First-principles data

Q: What does DFT-r2SCAN give for Li_Zn in tetragonal ordered SrMg0.5Zn0.5 (space group P4/mmm) (25% Li)?
A: The electronic density of states near the Fermi level (within about 0.4 eV) is 0.801 states/eV per atom.

Q: What does DFT-r2SCAN give for Re_Mg in spinel Mg2SiO4 (1 in 8)?
A: The net spin magnetic moment per cell is 1 μ_B.

Task: estimate the HISS result for the tetragonal lanthanum nickel copper silicide LaNiCuSi2 (100) surface (space group I-4m2) (6.1 Å film).
Answer: work function Φ 3.9 eV

Task: estimate the optPBE-vdW result for the tetragonal barium silver germanide BaAg2Ge2 (100) surface (space group I4/mmm) (6.8 Å film).
Answer: work function Φ 3.8 eV

Q: What does DFT-PBEsol give for the (001) surface of PtSbAs (space group P21/c) (6.3 Å film)?
A: The work function Φ is 4.9 eV.

Task: estimate the DFT-HSE06 result for neutral V_Al (site 1 of 2) in monoclinic ordered In0.75Al0.25As (space group Pm) (32-atom cell).
Answer: computed largest eigenvalue gap in the neighborhood of the Fermi level 0.656 eV and computed occupied-unoccupied gap 0.000 eV

Task: estimate the CHGNet 0.3.0 (machine-learned potential) result for the (11-20) surface of rock-salt SnTe (space group Fm-3m) (13.3 Å film).
Answer: surface energy σ 0.1 J/m^2

Task: estimate the PBEsol+D3(BJ) result for neutral V_As in trigonal Ga6N2P3As (space group P3m1) (48-atom cell, from the pure elements) (remark: doubtful: it includes the strain energy of another functional's geometry).
Answer: formation enthalpy 2.1 eV

Task: estimate the DFT-PBEsol result for Sb_Sn in A15 Nb3Sn (space group Pm-3n) (1 in 8).
Answer: electronic density of states near the Fermi level (within about 0.4 eV) 1.120 states/eV per atom

Task: estimate the r2SCAN+rVV10 result for As_S (site 1 of 2) in rhombohedral Cd7S4Se3 (space group R3) (1 in 8) (remark: doubtful).
Answer: net spin magnetic moment per cell 1 μ_B and largest on-site spin moment 0.173 μ_B

Q: What does HISS give for the (11-20) surface of In2Ga2P3As (space group P3m1) (8.0 Å film) (remark: doubtful: it includes the strain energy of another functional's geometry)?
A: The surface energy σ is 0.6 J/m^2.

Task: estimate the DFT-HSE06 result for tetragonal Co2CuAl3 intermetallic (space group P4/mmm).
Answer: computed energy gap 0.0 eV

Q: What does HSE06+D3(BJ) give for Se_S (site 1 of 2) in monoclinic In3Ga3S2Te4 (space group Cm) (1 in 6)?
A: The computed largest eigenvalue gap in the neighborhood of the Fermi level is 1.387 eV and the computed occupied-unoccupied gap is 1.387 eV.

Task: estimate the DFT-HSE06 result for neutral V_Y (site 2 of 3) in monoclinic yttrium hafnium nitride Y5HfN6 (space group C2/m) (36-atom cell, from the pure elements) (remark: doubtful: it includes the strain energy of another functional's geometry).
Answer: formation enthalpy 4.8 eV

Task: estimate the MACE-MPA-0 (machine-learned potential) result for orthorhombic ScMo2Al3In intermetallic (space group Fmm2).
Answer: K_0 123 GPa

Task: estimate the DFT-r2SCAN result for the orthorhombic tantalum tungsten germanide Ta2WGe6 (001) surface (space group C222) (6.7 Å film).
Answer: surface energy σ 1.8 J/m^2

Q: What does DFT-PBEsol give for the monoclinic yttrium gold selenide Y6AuSe5 (010) surface (space group C2/m) (12.1 Å film)?
A: The surface energy σ is 1.0 J/m^2.

Q: What does DFT-PBEsol give for Y2C electride (space group R-3m)?
A: The computed energy gap is 0.0 eV.
In experiments on it, the band gap is 0 eV (metallic, no gap).

Q: What does DFT-PBEsol give for neutral V_Mg in rhombohedral BaMgS2O8 (space group R-3) (48-atom cell)?
A: The net spin magnetic moment per cell is 2 μ_B and the largest on-site spin moment is 0.097 μ_B.

Q: What does r2SCAN+D3(BJ)-ATM give for a neutral Se vacancy (site 1 of 3) in Hf4S5Se3 (space group P3m1) (36-atom cell) (remark: doubtful: the moment doesn't fit the electron count, so bands are partly filled on this k-mesh)?
A: The net spin magnetic moment per cell is 1.784 μ_B and the largest on-site spin moment is 0.270 μ_B.

Task: estimate the MS2 result for the monoclinic Ba2CaB2S6 (100) surface (space group C2/m) (14.9 Å film).
Answer: electron affinity χ 2.0 eV

Q: What does PET-OMat-S (machine-learned potential) give for neutral As_In (site 2 of 4) in triclinic In4Al3P3As4 (space group P1) (42-atom cell, from the pure elements)?
A: The formation enthalpy is 1.3 eV.

Q: What does DFT-HSE06 give for monoclinic Hg2Mg4SSe5 (space group Cm)?
A: The mean nearest-neighbour (NN) distance of magnesium for a coordination number of 4 is 2.567 angstrom.

Q: What does r2SCAN+SOC give for the hexagonal francium zinc arsenide FrZnAs (11-20) surface (space group P-6m2) (8.5 Å film) (remark: doubtful: it includes the strain energy of another functional's geometry)?
A: The surface energy σ is 0.3 J/m^2.